Computed values

[PBEsol] AuAlSe2 (P2/c): aggregate shear-wave velocity VS = 1.831 km s⁻¹, θD^el = 219.7 K
[PBEsol] Mn₂FeAl₃ (No. 123): aggregate shear-wave velocity VS = 4.155 km s⁻¹, θD^el = 597.7 K
[MACE-MPA-0 (machine-learned potential)] Ba3SrHf2Se4S4 (P1): aggregate shear-wave velocity VS = 1.549 km s⁻¹, θD^el = 161.4 K
[PBEsol] BeSiP₂ (No. 33): aggregate shear-wave velocity VS = 5.262 km s⁻¹, θD^el = 680.7 K